NiVAs2 (Pmn21) by MACE-MPA-0 (machine-learned potential) => lowest zone-centre optic mode frequency (negative when imaginary) 82.87 cm^-1
trigonal VMoSTe3 (P3m1), on the lattice of WMoSTe3 by rVV10 => largest local spin magnetic moment μ_spin 0.897 μ_B
1T-SnSSe, +2.4% uniaxial strain along [11-20] by PBE+D3(BJ) => V/N 24.3 Å³ per atom
GeSnS2Se2, free-standing 2D crystal by BLYP => electron affinity (EA) 5.47 eV
rock-salt CdSe, +3.6% uniaxial strain along [111], other dimensions held by SCAN => strain energy Es 9.568 meV/atom, axial stress under uniaxial loading (tensile positive) 3.963 GPa
HfSe2, sheet by HSE06 hybrid DFT => valence band maximum below the vacuum level 5.96 eV
trigonal WSSe (P-3m1) by MACE-MPA-0+D3(BJ) (machine-learned potential) => V/N 19.3 Å³ per atom
Cd2HgS3 (P3m1) by Stillinger-Weber (force field) => incompressibility 63 GPa